Pd$_{4}$Ag$_{5}$Sn$_{3}$ (P3m1) by DFT-PBEsol => formation energy -0.24 eV/atom
Ag3CuNi2Sn2 (P-4m2) by BLYP (remark: doubtful: it includes the strain energy of another functional's geometry) => formation energy 0.18 eV/atom
Sc$_{2}$InBN$_{4}$ (P4/mmm) by DFT-PBEsol => formation energy -0.60 eV/atom
Ti$_{4}$GaAl$_{3}$ (Cmmm) by revTPSS (remark: doubtful: it includes the strain energy of another functional's geometry) => formation energy -0.46 eV/atom